First-principles data

dissociative electron capture by gaseous CoCl2(NH3) to form the CoCl2⁻ anion and neutral NH3 / PBE0-D3(BJ)//ωB97X-D3(BJ) (remark: not checked against measurements) / thermochemical threshold energy at 0 K: -1.31 eV
gas-phase SO2(OH)⁺ production via e⁻ + CF3SO3H → SO2(OH)⁺ + CF3 + 2e⁻, parent molecule: trifluoromethanesulfonic acid / r²SCAN-D4//ωB97X-D3(BJ) (remark: not checked against measurements) / thermochemical threshold energy at 0 K: 12.21 eV
the gas-phase dissociative ionization e⁻ + ZnCl2(NHMe2) → ZnCl2 + HNMe2⁺ + 2 e⁻ / ωB97M-V//ωB97X-D3(BJ) (remark: not checked against measurements) / thermochemical threshold energy at 0 K: 9.24 eV
gas-phase dissociative ionization e⁻ + IrMe(CO) → Ir(CO)⁺ + CH3 + 2 e⁻ / B2GP-PLYP-D3(BJ)//ωB97X-D3(BJ) (remark: not checked against measurements; includes a large, rough spin-orbit shift) / thermochemical threshold energy at 0 K: 11.18 eV
Br⁻ + NbBr3⁺ ion-pair channel of gas-phase NbBr4 under electron impact / CCSD(T)//ωB97X-D3(BJ) (remark: not checked against measurements) / thermochemical threshold energy at 0 K: 7.93 eV
gas-phase ion-pair formation e⁻ + AlCl2(OiPr) → AlCl(OiPr)⁺ (rearranged) + Cl⁻ + e⁻ / B2GP-PLYP-D3(BJ)//ωB97X-D3(BJ) (remark: not checked against measurements) / thermochemical threshold energy at 0 K: 8.56 eV
reaction CoHF2(g) + e⁻ → CoF2⁺(g) + H(g) + 2e⁻ / ωB97M-V//ωB97X-D3(BJ) (remark: not checked against measurements) / thermochemical threshold energy at 0 K: 12.45 eV
the gas-phase dissociative electron attachment e⁻ + GeF(NH2)2 → GeF(NH2)⁻ + NH2 / ωB97M-V//ωB97X-D3(BJ) (remark: not checked against measurements) / thermochemical threshold energy at 0 K: 1.21 eV
gas-phase dissociative ionization e⁻ + SbCl2(SMe) → SbCl2⁺ + SMe + 2 e⁻ / B2GP-PLYP-D3(BJ)//ωB97X-D3(BJ) (remark: not checked against measurements) / thermochemical threshold energy at 0 K: 10.81 eV
gas-phase ion-pair formation e⁻ + AlHMeCl → AlHCl⁺ + CH3⁻ + e⁻ / ωB97M-V//ωB97X-D3(BJ) (remark: not checked against measurements) / thermochemical threshold energy at 0 K: 10.88 eV
reaction AsS2(g) + e⁻ → AsS⁺(g) + S(g) + 2e⁻ / ωB97M-V//ωB97X-D3(BJ) (remark: not checked against measurements) / thermochemical threshold energy at 0 K: 10.36 eV
gas-phase DEA reaction InCl2(AsH3) + e⁻ → InCl(AsH3)⁻ + Cl / r²SCAN-D4//ωB97X-D3(BJ) (remark: not checked against measurements) / thermochemical threshold energy at 0 K: 1.70 eV